{"formula": "LaLuCu2O2Te2", "sg": "P4mm", "xc": "DFT-r2SCAN", "formation enthalpy [eV per atom]": -1.99}
{"formula": "NVW", "sg": "C2/m, #12", "xc": "DFT (LDA)", "remark": "doubtful: it includes the strain energy of another functional's geometry", "formation enthalpy [eV per atom]": -0.89}
{"formula": "CHfNZr", "sg": "Pmn21, #31", "xc": "DFT-HSE06", "remark": "doubtful: it includes the strain energy of another functional's geometry", "formation enthalpy [eV per atom]": -1.02}
{"formula": "InMgZr2", "sg": "Fm-3m, #225", "xc": "DFT-r2SCAN", "formation enthalpy [eV per atom]": -0.16}